Simulation summary

## the reaction SiBrCH3* → CH3* + SiBr* on Si-terminated C49-TiSi2(021) (axes a < c < b)
harmonic transition-state theory on rev-vdW-DF2 results
remark: this method missed its lab check on barriers
log10 k_fwd (s⁻¹) at 200 °C: -0.2
log10 k_fwd (s⁻¹) at 300 °C: 2.1
log10 k_fwd (s⁻¹) at 400 °C: 3.7
log10(k_rev/s⁻¹) at 300 °C, per site at unit coverages: -1.9

## rhombohedral YOF [R-3m], interstitial Mg
DFT (r2SCAN) results
remark: this charge state isn't settled
nearest-neighbour distance dNN of Mg (neighbour: O), charge 0: 2.08 Å

## aqueous Si-O scission with HF as the etching species (Si(OH)F2-OSiH3 cluster for SiO2), 3 further explicit waters, etchant at 1 mol/L, associative path
ωB97M-V/SMD//B3LYP-D4 results
remark: this method missed its lab check
gas-phase electronic energy term in the Gibbs free energy barrier ΔG‡ at 25 °C: -9.0 kJ/mol
ΔΔG‡_solv (continuum model, 25 °C): -11.7 kJ/mol
zero-point energy contribution to the Gibbs free energy of activation at 25 °C: 4.5 kJ/mol
thermal enthalpy correction to ΔG‡ (excluding ZPE) at 25 °C: -1.1 kJ/mol
contribution of the entropy of activation to ΔG‡ at 25 °C (−TΔS‡): 52.4 kJ/mol

## PtAl [P213], free-standing 0.75 nm diameter [111] nanowire, 26 atoms per repeat, as Al13Pt13, 300 K, current along the wire
PBEsol + non-self-consistent spin-orbit coupling on rescaled r²SCAN geometries results
remark: not checked against measurements; partly reconstructed from the ideal cut; very sensitive to the Fermi level
Sharvin conductance at a Fermi-level offset of -0.2 eV: 1.52 G₀
Sharvin conductance at a Fermi-level offset of -0.1 eV: 0.638 G₀
Sharvin conductance at a Fermi-level offset of +0.1 eV: 1.82 G₀
Sharvin conductance at a Fermi-level offset of +0.2 eV: 1.81 G₀

## gaseous Sn(tBu)2(S2CNMe2)Cl, from the crystal with space group P21/c, 4 formula units per primitive cell, an ordered model of a disordered crystal
rev-vdW-DF2 results
dipole moment μ: 6.05 D
average Sn–Cl bond length: 2.476 Å
average Sn–S bond length: 2.673 Å
average Sn–C bond length: 2.230 Å

## H2S adsorbed on Ru(0001), with a quarter layer of O in hcp hollows (2×2), coverage 0.99 per nm², intact
RPBE results
remark: not checked against measurements
E_ads (negative for stable adsorption): -0.63 eV

## the gas-phase reaction Mo((CH3)3CN)2Cl2 → Mo((CH3)3CN)Cl2 + (CH3)3CN
r²SCAN-D4//PBE0-D3(BJ) results
remark: not checked against measurements; a species has a lower, rearranged form
ΔH_rxn at 298 K: 435.2 kJ/mol

## a-InGaO (In:Ga = 3:1), O atom (bonded to 4 In; 3.19 Å from the defect) at an O vacancy holding one H (charge +1; as H on metal; the missing O was bonded to 3 In; nearest metals In at 2.0 Å, In at 2.1 Å, In at 2.2 Å, In at 3.7 Å and In at 3.7 Å)
DFT (r2SCAN) results
remark: such values missed their lab check; a learned potential made the glass
oxygen-17 quadrupolar coupling C_Q: -0.85 MHz
quadrupolar asymmetry parameter ηQ: 0.59

## O-vacancy defect in low-density a-InGaZnO4 (5.53 g cm⁻³), 168-atom sample no. 1, Fermi level at the conduction band minimum, against ½O2
DD-PBE0 results
remark: a learned potential made the glass; not checked against measurements
ΔEf(min) + ΔEm(long-range) for charge state +2: 4.95 eV

## gas-phase adduct of MoCl4 with SiH2Cl2 preceding the silylation step that forms Mo(SiHCl2)Cl3 and HCl, triplet
ωB97X-D3(BJ) results
H-Cl bond distance (bond that forms during the reaction): 3.11 Å
Mayer bond order of the new H–Cl bond made by the reaction: 0.00

## amorphous SiO2 with 4.1 OH per nm², HfI4 adsorbed on a full inhibitor layer of butylphosphonic acid (bound by BuPO3H2 + OH* → PC4H10O3* + H2O; 3.4 per nm²), 1.45 nm² cell
transition-state theory on ωB97M-V//r²SCAN+rVV10 results
remark: not checked against measurements; one patch of a glass that a learned potential made; the slab has a lower form; with estimated vibrations
Arrhenius activation energy of molecular desorption at 250 °C: 2.13 eV
decadic logarithm of the molecular desorption rate constant in s⁻¹ at 150 °C: -7.4
decadic logarithm of the molecular desorption rate constant in s⁻¹ at 250 °C: -2.6
decadic logarithm of the molecular desorption rate constant in s⁻¹ at 350 °C: 0.7

## 3C-SiC [F-43m], Sb on Si's site, charge +1
hybrid DFT (HSE06) results
remark: from a small supercell, whose images affect the defect strongly
Sb-C bond length (4 nearest C atoms): 2.05 Å
harmonic antimony–carbon stretch constant for the 4 closest carbon atoms: 14.7 eV/Å²

## surface reaction CH3C(O)CC(CH)O* + O* ⟶ CH2C(O)CC(CH)O* + OH* on the Mo(110) slab
optB88-vdW//rev-vdW-DF2 results
remark: not checked against measurements
reaction energy with each species adsorbed separately: 1.19 eV

## dissociation of adsorbed CH3NCCH into adsorbed CH3N and CHC on the Al-terminated RuAl(100) surface
RPBE//rev-vdW-DF2 results
remark: not checked against measurements
reaction energy with each species adsorbed separately: 0.67 eV

## polar o-Hf0.5Zr0.5O2 with 6.25% of the cations replaced by Sb and 1.56% of the O sites left vacant as compensation, stress-free, one quasi-random Hf15Zr15Sb2O63 cell, lowest unconstrained path found for polarization reversal in 32 formula units
HSE06 on r²SCAN+rVV10 geometries results
calculated electronic band gap (at the transition state): 3.93 eV

## P42/nmc Hf0.5Zr0.5O2 containing 12.5 cation% Al, 6.25 cation% Ce and compensating vacancies on 3.12% of O sites, stress-free, one quasi-random Hf13Zr13Al4Ce2O62 cell
hybrid DFT (HSE06) results
remark: not checked against measurements; the tetragonal cell is distorted, and is tetragonal only on average
calculated electronic band gap (counting any defect levels): 4.00 eV